Task: estimate the r2SCAN result for the (120) surface of CuNi9O10 (P-1) (remark: on (120), next to Ni and O).
Answer: r2SCAN H2(g) dissociative chemisorption barrier 0.46 eV, DFT-r2SCAN reaction barrier for H2 dissociation from the adsorbed molecular precursor 0.62 eV, transition-state energy ETS for dissociative adsorption of H2 (r²SCAN) 0.46 eV and E_ads(dissociated H2, adjacent fragments, r2SCAN) 0.29 eV

Q: What does GW (G0W0@r2SCAN) give for Ba2Zr3S8 (C2/m, no. 12) (start: r²SCAN)?
A: The calculated band gap is 2.72 eV.

Q: What does r2SCAN give for Dy4As3S (I4/mmm, no. 139)?
A: The r²SCAN ΔE_ads(H) is 0.66 eV, the NH2 adsorption energy (r2SCAN) is -0.33 eV and the E_ads(H) − E_ads(NH2) (r²SCAN) is 0.98 eV.

In the lab, CaHfO3 (Pnma) shows a formation enthalpy of -433 kcal/mol (298 K).
Task: estimate the r2SCAN+rVV10 result for cubic CaHfO3.
Answer: formation energy per atom -3.53 eV/atom

Task: estimate the HSE06 result for Ca16PN8F7 (P-1, no. 2) (remark: the magnetic order is undecided).
Answer: largest local moment 0.54 μB and net magnetization 0.00 T

Task: estimate the r2SCAN+rVV10 result for MgPdZn2 (Fm-3m, no. 225).
Answer: formation energy per atom -0.36 eV/atom

Task: estimate the r2SCAN+U result for Gd2Mo2O7 (I41/a, no. 88).
Answer: formation energy of a surface O vacancy 3.71 eV

Task: estimate the r2SCAN result for Ca2Zn5Si(001) (Amm2, no. 38).
Answer: E_surf 0.91 J m⁻²